| Compound | System | Functional | Remark | Result |
|---|---|---|---|---|
| Ge-H bond oxidation by H₂O₂ in water (SiGe cluster model Ge(SiH₃)(OH)₂-H) | single-step oxidation in 1 M etchant, 3 extra water molecules treated explicitly | ωB97M-V/SMD//B3LYP-D4 | this method missed its lab check | reactant-complex free energy at 25 °C, referenced to the free reactants 19.7 kJ/mol; ΔG(separated reactants → product complex) at 25 °C -364.3 kJ/mol |
| aqueous oxidation of the Si-Si bond of Si(OH)-Si under the dimer of a nine-atom cage cut from Si(100) and capped with H (a cluster model of silicon) by H2O2 | microsolvated by 3 additional H2O, c(etchant) = 1 mol/L, oxidation in multiple steps | ωB97M-V/SMD//B3LYP-D4 | this method missed its lab check | reactant-complex free energy at 25 °C, referenced to the free reactants 19.6 kJ/mol; free energy of TS1 (Si–O formation with H transfer) relative to the isolated reactants at 25 °C 75.9 kJ/mol; ΔG of the adduct intermediate with respect to the separate reactants at 25 °C 73.1 kJ/mol; Gibbs free energy change from the free reactants to the second transition state (Si–O bond forms as the Si–Si and O–O bonds break, with 3 hydrogen transfers) at 25 °C 90.1 kJ/mol; ΔG(separated reactants → product complex) at 25 °C -489.0 kJ/mol |
| aqueous cleavage of the Ge-Ge bond of GeH3-GeH3 (a cluster model of germanium) by F⁻ | 3 extra explicit H2O, [etchant] = 1 M, direct route, no adduct | ωB97M-V/C-PCM//B3LYP-D4 | this method missed its lab check | reactant-complex free energy at 25 °C, referenced to the free reactants 43.1 kJ/mol; Gibbs energy of the first intermediate relative to the separated reactants (with the bond broken and a new group on the center, 25 °C) 128.6 kJ/mol; relative Gibbs energy ΔG of INT2 (bond cleaved, incoming group bound to the central atom, 25 °C, separated reactants as zero) 120.1 kJ/mol; G_rel of the 3rd TS (H transfer, T = 25 °C, zero at separated reactants) 142.1 kJ/mol; ΔG(separated reactants → product complex) at 25 °C 62.9 kJ/mol |
| the aqueous cleavage of the Si-O bond of Si(OSiH3)F2-OSiH3 (a cluster model of SiO2) by HF2⁻ | 3 further explicit waters, etchant at 1 mol/L, associative path | ωB97M-V/SMD//B3LYP-D4 | this method missed its lab check | reactant-complex free energy at 25 °C, referenced to the free reactants 22.4 kJ/mol; Gibbs free energy at 25 °C of adduct intermediate Int1 referenced to the infinitely separated reactants 0.6 kJ/mol; ΔG(isolated reactants → TS2) at 25 °C (Si-F formation and 3 H transfers in TS2) 23.1 kJ/mol; Gibbs energy ΔG of the 2nd intermediate (addition complex) relative to the infinitely separated reactants at 25 °C -6.4 kJ/mol; Gibbs free energy of the third intermediate (adduct) relative to the separated reactants at 25 °C -7.6 kJ/mol; Gibbs free energy of TS3 (Si-O bond cleavage) relative to the separated reactants at 25 °C 2.3 kJ/mol |
| aqueous Si–O scission in a Si(OSiH₃)(OH)₂-OSiH₃ cluster used to model SiO₂ (H2O as the attacking species, F⁻ as the assisting anion) | extra explicit waters: 3, etchant: 1 M, mechanism: associative | LC-ωPBE-D3(BJ)/SMD//B3LYP-D4 | this method missed its lab check | reactant-complex free energy at 25 °C, referenced to the free reactants 14.0 kJ/mol; Gibbs free energy change at 25 °C from the separated reactants to transition state 1 (Si-O bond-forming step) 65.8 kJ/mol; Gibbs free energy at 25 °C of adduct intermediate Int1 referenced to the infinitely separated reactants 60.3 kJ/mol; ΔG of TS2 vs. separated reactants (H transfer, 25 °C) 63.4 kJ/mol; Gibbs energy ΔG of the 2nd intermediate (addition complex) relative to the infinitely separated reactants at 25 °C 56.6 kJ/mol; G_rel of the 3rd TS (H transfer, T = 25 °C, zero at separated reactants) 70.3 kJ/mol |
| aqueous cleavage of the Si-O bond of Si(OSi(OH)3)2F-OSi(OH)3 (a cluster model of SiO2) by HF2⁻ | extra explicit waters: 3, etchant: 1 M, mechanism: associative | ωB97M-V/C-PCM//B3LYP-D4 | this method missed its lab check | reactant-complex free energy at 25 °C, referenced to the free reactants -13.1 kJ/mol; free energy of TS1 (Si–F formation with H transfer) relative to the isolated reactants at 25 °C 44.9 kJ/mol; Gibbs free energy at 25 °C of adduct intermediate Int1 referenced to the infinitely separated reactants 23.4 kJ/mol; ΔG of TS2 vs. separated reactants (H transfer, 25 °C) 30.4 kJ/mol; Gibbs energy ΔG of the 2nd intermediate (addition complex) relative to the infinitely separated reactants at 25 °C 24.0 kJ/mol; Gibbs free energy of TS3 (Si-O bond cleavage) relative to the separated reactants at 25 °C 31.8 kJ/mol |
| reaction of Si(OH)₃-NH₂ (SiN cluster model) with liquid water to break the Si-N bond | neat H₂O, associative path, 6 added explicit H₂O | LC-ωPBE-D3(BJ)/SMD//B3LYP-D4 | this method missed its lab check | reactant-complex free energy at 25 °C, referenced to the free reactants 7.5 kJ/mol; Gibbs free energy change at 25 °C from the separated reactants to transition state 1 (Si-O bond-forming step) 34.6 kJ/mol; Gibbs free energy at 25 °C of adduct intermediate Int1 referenced to the infinitely separated reactants 29.3 kJ/mol; Gibbs energy ΔG of the 2nd intermediate (addition complex) relative to the infinitely separated reactants at 25 °C 44.2 kJ/mol; Gibbs free energy of the third intermediate (adduct) relative to the separated reactants at 25 °C -12.2 kJ/mol; fourth transition-state free energy with respect to infinitely separated reactants (silicon–nitrogen bond cleavage, 25 °C) 8.2 kJ/mol |
| aqueous cleavage of the Si-H bond of Si(SiH3)(CH3)(OH)-H (a cluster model of silicon with carbon) by OH⁻ | extra explicit waters: 3, etchant: 1 M, mechanism: associative | LC-ωPBE-D3(BJ)/SMD//B3LYP-D4 | this method missed its lab check | reactant-complex free energy at 25 °C, referenced to the free reactants -3.4 kJ/mol; Gibbs free energy change at 25 °C from the separated reactants to transition state 1 (Si-O bond-forming step) 52.6 kJ/mol; ΔG of the adduct intermediate with respect to the separate reactants at 25 °C 35.7 kJ/mol; G_rel of TS2 (Si-H scission, 2 H transfers, T = 25 °C, isolated reactants as zero) 56.4 kJ/mol; ΔG(separated reactants → product complex) at 25 °C -75.4 kJ/mol |
| aqueous Si(SiH₃)F₂-H + HF₂⁻ reaction (Si-H cleavage, Si cluster model) | extra explicit waters: 3, etchant: 1 M, mechanism: associative | LC-ωPBE-D3(BJ)/SMD//B3LYP-D4 | this method missed its lab check | reactant-complex free energy at 25 °C, referenced to the free reactants 18.2 kJ/mol; Gibbs free energy change at 25 °C from the separated reactants to transition state 1 (Si-F bond-forming step) 19.2 kJ/mol; Gibbs free energy at 25 °C of adduct intermediate Int1 referenced to the infinitely separated reactants -0.7 kJ/mol; ΔG_TS2 (Si-F bond forming + H transfer, T = 25 °C, relative to the free reactants) 31.4 kJ/mol; Gibbs energy ΔG of the 2nd intermediate (addition complex) relative to the infinitely separated reactants at 25 °C 30.2 kJ/mol; Gibbs energy of the third transition state relative to the separated reactants (Si-H breaks and H transfer, 25 °C) 40.2 kJ/mol |
| hydrolytic cleavage of the silicon–oxygen bond of the SiO₂ model compound Si(OH)₂F-OSi(OH)₃ facilitated by aqueous H₂SO₄ | 3 additional explicit water molecules, 1 M preassociated etchant, associative pathway | r²SCAN-D4/SMD//B3LYP-D4 | this method missed its lab check | reactant-complex free energy at 25 °C, referenced to the free reactants -2.6 kJ/mol; Gibbs free energy change at 25 °C from the separated reactants to transition state 1 (Si-O bond-forming step) 49.4 kJ/mol; Gibbs free energy at 25 °C of adduct intermediate Int1 referenced to the infinitely separated reactants 36.3 kJ/mol; ΔG of TS2 vs. separated reactants (H transfer, 25 °C) 50.4 kJ/mol; Gibbs energy ΔG of the 2nd intermediate (addition complex) relative to the infinitely separated reactants at 25 °C 41.3 kJ/mol; G_rel of the 3rd TS (H transfer, T = 25 °C, zero at separated reactants) 45.3 kJ/mol |
| hydrolysis of the B–O bond in the B₂O₃ cluster model B(OH)₂-OB(OH)₂ by H2O in aqueous solution | neat H₂O, associative path, 3 added explicit H₂O | ωB97M-V/C-PCM//B3LYP-D4 | this method missed its lab check | reactant-complex free energy at 25 °C, referenced to the free reactants 5.4 kJ/mol; Gibbs free energy change at 25 °C from the separated reactants to transition state 1 (B-O bond-forming step) 40.1 kJ/mol; Gibbs free energy at 25 °C of adduct intermediate Int1 referenced to the infinitely separated reactants 40.2 kJ/mol; Gibbs energy ΔG of the 2nd intermediate (addition complex) relative to the infinitely separated reactants at 25 °C 52.0 kJ/mol; Gibbs free energy of the third intermediate (adduct) relative to the separated reactants at 25 °C 53.1 kJ/mol; fourth transition-state free energy with respect to infinitely separated reactants (boron–oxygen bond cleavage, 25 °C) 54.2 kJ/mol |
| reaction of H₃PO₄(aq) with the silicon nitride model cage Si₄(NH)₆ that breaks the Si–N bond of SiH-NH at one corner (remaining corners terminated with H) | 3 extra explicit H2O, [etchant] = 1 M, direct route, no adduct | r²SCAN-D4/SMD//B3LYP-D4 | this method missed its lab check | reactant-complex free energy at 25 °C, referenced to the free reactants -10.8 kJ/mol; Gibbs energy of activation Δ‡G with respect to the separate reactants (Si-O forms as Si-N breaks, transfer of 3 H, T = 25 °C) -5.1 kJ/mol; ΔG(separated reactants → product complex) at 25 °C -128.6 kJ/mol |
| the aqueous cleavage of the Si-O bond of Si(OH)3-OH by HF | 1 further explicit water, etchant at 1 mol/L, associative path | LC-ωPBE-D3(BJ)/SMD//B3LYP-D4 | this method missed its lab check | reactant-complex free energy at 25 °C, referenced to the free reactants 24.0 kJ/mol; free energy of TS1 with respect to the isolated reactants at 25 °C (Si–F formation with 2 H transfers) 82.4 kJ/mol; ΔG of the adduct intermediate with respect to the separate reactants at 25 °C 23.1 kJ/mol; Gibbs energy of the Si–O cleavage transition state (TS2) at 25 °C measured from the reactants at infinite separation 25.5 kJ/mol; ΔG(separated reactants → product complex) at 25 °C -3.5 kJ/mol |
| H₂O₂-mediated Y–O bond scission in the Y₂O₃ model cluster YCl₂(H₂O)-OY(OH)₂(H₂O) in water without cleavage of the etchant's O–O bond | 3 additional explicit H₂O, etchant at 1 mol L⁻¹, path starting with binding of the new group at the metal center | PBE0-D3(BJ)/SMD//B3LYP-D4 | this method missed its lab check; includes the metal's uptake of water; the metal may hold too few waters; forms with a further bridge, which can be much lower, were left out | reactant-complex free energy at 25 °C, referenced to the free reactants -72.1 kJ/mol; Gibbs free energy change at 25 °C from the separated reactants to transition state 1 (Y-O bond-forming step) -46.0 kJ/mol; free energy of intermediate 1 (bond not yet cleaved, new ligand other than water bound to the metal) at 25 °C with respect to the separated reactants -71.3 kJ/mol; Gibbs free energy change at 25 °C from the separated reactants to the second intermediate, with the bond intact and a new non-water ligand on the metal center -78.3 kJ/mol; ΔG(TS3, 2 H transfers) vs. separated reactants at 25 °C -51.0 kJ/mol; relative Gibbs energy of IM3 (bond unbroken, new non-aqua ligand on the metal center, separated reactants = 0, 25 °C) -49.1 kJ/mol |
| aqueous cleavage of the Sn-O bond of Sn(OH)3-OGa(OH)2(H2O) (a cluster model of an oxide of In, Ga, Zn or Sn, such as IGZO or ITO) by water | hydrolytic cleavage in neat water with 3 additional explicit waters | ωB97M-V/C-PCM//B3LYP-D4 | this method missed its lab check; includes the metal's uptake of water; the metal may hold too few waters; forms with a further bridge, which can be much lower, were left out | reactant-complex free energy at 25 °C, referenced to the free reactants -71.5 kJ/mol; relative Gibbs free energy of the Sn–O cleavage TS at 25 °C (separated reactants = 0) -27.9 kJ/mol; ΔG(separated reactants → product complex) at 25 °C -38.1 kJ/mol |
| Si–Si bond cleavage in Si(SiH₃)(SnH₃)(OH)-SiH₃ (SiGeSn cluster model) by H2O in aqueous solution | model with 3 extra explicit waters, reacting directly in pure water without forming an adduct | PBE0-D3(BJ)/SMD//B3LYP-D4 | this method missed its lab check | reactant-complex free energy at 25 °C, referenced to the free reactants 7.3 kJ/mol; first-step activation free energy measured from the separated reactants (Si–O formation with Si–Si scission and H transfer, 25 °C) 116.2 kJ/mol; Gibbs free energy of the intermediate (bond cleaved, new group on the central atom) relative to the separated reactants at 25 °C 96.3 kJ/mol; TS2 free energy vs. free reactants (2 H transfers, 25 °C) 114.2 kJ/mol; ΔG(separated reactants → product complex) at 25 °C -52.8 kJ/mol |
| the aqueous cleavage of the Si-Si bond of Si(SiH3)F2-SiH3 (a cluster model of silicon) by HF with H3O⁺ | 3 further explicit waters, etchant at 1 mol/L, its parts already together, associative path | ωB97M-V/SMD//B3LYP-D4 | this method missed its lab check | reactant-complex free energy at 25 °C, referenced to the free reactants 26.0 kJ/mol; free energy of TS1 (Si–F formation with H transfer) relative to the isolated reactants at 25 °C 41.7 kJ/mol; ΔG of the adduct intermediate with respect to the separate reactants at 25 °C 39.6 kJ/mol; TS2 free energy referenced to the infinitely separated reactants (Si–Si bond rupture and H transfer, 25 °C) 107.1 kJ/mol; ΔG(separated reactants → product complex) at 25 °C -102.2 kJ/mol |
| aqueous cleavage of the Si-O bond of Si(OH)2-O in the ring Si(OH)2O(Si(OH)2O)2 (a cluster model of strained SiO2) by HF2⁻ | extra explicit waters: 3, etchant: 1 M, mechanism: associative | PBE0-D3(BJ)/SMD//B3LYP-D4 | this method missed its lab check | reactant-complex free energy at 25 °C, referenced to the free reactants -24.5 kJ/mol; Gibbs free energy change at 25 °C from the separated reactants to transition state 1 (Si-F bond-forming step) 29.4 kJ/mol; ΔG of the adduct intermediate with respect to the separate reactants at 25 °C 20.6 kJ/mol; free energy of the second transition state (Si–O bond breaking and hydrogen transfer) with respect to the isolated reactants at 25 °C 27.5 kJ/mol; ΔG(separated reactants → product complex) at 25 °C -14.8 kJ/mol |
| aqueous HO₂⁻ etch step that breaks the Al-O bond of the Al₂O₃ model cluster Al(OH)₂(H₂O)-OAl(OH)₂(H₂O) but not the etchant's O-O bond | 3 additional explicit H₂O, etchant at 1 mol L⁻¹, path starting with binding of the new group at the metal center | ωB97M-V/C-PCM//B3LYP-D4 | this method missed its lab check; includes the metal's uptake of water; the metal may hold too few waters; forms with a further bridge, which can be much lower, were left out | reactant-complex free energy at 25 °C, referenced to the free reactants -75.0 kJ/mol; free energy of intermediate 1 (bond not yet cleaved, new ligand other than water bound to the metal) at 25 °C with respect to the separated reactants -43.7 kJ/mol; Gibbs free energy change at 25 °C from the separated reactants to the second intermediate, with the bond intact and a new non-water ligand on the metal center -65.6 kJ/mol; ΔG(TS3, 3 H transfers) vs. separated reactants at 25 °C -36.6 kJ/mol; relative Gibbs energy of IM3 (bond unbroken, new non-aqua ligand on the metal center, separated reactants = 0, 25 °C) -83.9 kJ/mol; fourth transition-state free energy with respect to infinitely separated reactants (aluminum–oxygen bond cleavage, 25 °C) -28.9 kJ/mol |
| hydrolysis of the Si-H bond of Si(GeH₃)(OH)₂-H (SiGe cluster model) in water | neat H₂O, associative path, 3 added explicit H₂O | ωB97M-V/SMD//B3LYP-D4 | this method missed its lab check | reactant-complex free energy at 25 °C, referenced to the free reactants 8.4 kJ/mol; ΔG of the adduct intermediate with respect to the separate reactants at 25 °C 89.1 kJ/mol; Gibbs free energy ΔG at 25 °C of the second transition state, in which the Si–H bond breaks and hydrogen is transferred, referenced to infinitely separated reactants 100.7 kJ/mol; ΔG(separated reactants → product complex) at 25 °C -69.5 kJ/mol |
| the aqueous cleavage of the Si-N bond of Si(CH3)(NH2)2-NHSiH3 (a cluster model of SiCN) by F⁻ | 3 further explicit waters, etchant at 1 mol/L, associative path | DLPNO-CCSD(T)/CBS//B3LYP-D4 plus ωB97M-V/SMD solvation | this method missed its lab check | reactant-complex free energy at 25 °C, referenced to the free reactants 26.7 kJ/mol; Gibbs free energy change at 25 °C from the separated reactants to transition state 1 (Si-F bond-forming step) 76.0 kJ/mol; Gibbs free energy at 25 °C of adduct intermediate Int1 referenced to the infinitely separated reactants 59.6 kJ/mol; ΔG of TS2 vs. separated reactants (H transfer, 25 °C) 94.5 kJ/mol; Gibbs energy ΔG of the 2nd intermediate (addition complex) relative to the infinitely separated reactants at 25 °C 84.0 kJ/mol; ΔG(separated reactants → product complex) at 25 °C 60.5 kJ/mol |
| the aqueous cleavage of the Si-N bond of SiF3-NH2 (a cluster model of silicon nitride) by HF | 3 further explicit waters, etchant at 1 mol/L, associative path | PBE0-D3(BJ)/SMD//B3LYP-D4 | this method missed its lab check | reactant-complex free energy at 25 °C, referenced to the free reactants 28.2 kJ/mol; free energy of TS1 with respect to the isolated reactants at 25 °C (Si–F formation with 2 H transfers) 32.8 kJ/mol; Gibbs free energy at 25 °C of adduct intermediate Int1 referenced to the infinitely separated reactants -5.0 kJ/mol; Gibbs energy ΔG of the 2nd intermediate (addition complex) relative to the infinitely separated reactants at 25 °C -49.4 kJ/mol; Gibbs energy of the third activated complex (Si-O bond forming) minus the summed Gibbs energies of the individual reactants at 25 °C -33.3 kJ/mol; Gibbs free energy of the third intermediate (adduct) relative to the separated reactants at 25 °C -70.5 kJ/mol |
| the aqueous cleavage of the P-O bond of PO(OH)2-OPO(OH)2 (a cluster model of phosphosilicate glass) by water (helped by H3PO4) | 3 further explicit waters, etchant at 1 mol/L, direct path with no adduct | PBE0-D3(BJ)/SMD//B3LYP-D4 | this method missed its lab check | reactant-complex free energy at 25 °C, referenced to the free reactants -55.5 kJ/mol; ΔG(separated reactants → TS, 25 °C) for concerted P–O bond formation and cleavage with 2 H transfers 69.0 kJ/mol; ΔG(separated reactants → product complex) at 25 °C -78.1 kJ/mol |
| Si-N cleavage reaction in the SiN_x wet etch by aqueous HF (model cluster Si(NHSiH₃)(OH)₂-NHSiH₃) | extra explicit waters: 3, etchant: 1 M, mechanism: associative | ωB97M-V/C-PCM//B3LYP-D4 | this method missed its lab check | reactant-complex free energy at 25 °C, referenced to the free reactants 35.5 kJ/mol; Gibbs free energy change at 25 °C from the separated reactants to transition state 1 (Si-F bond-forming step) 57.2 kJ/mol; Gibbs free energy at 25 °C of adduct intermediate Int1 referenced to the infinitely separated reactants -8.9 kJ/mol; Gibbs energy ΔG of the 2nd intermediate (addition complex) relative to the infinitely separated reactants at 25 °C -3.9 kJ/mol; Gibbs energy of the Si–N cleavage transition state (TS2) at 25 °C measured from the reactants at infinite separation -2.7 kJ/mol; ΔG(separated reactants → product complex) at 25 °C -35.2 kJ/mol |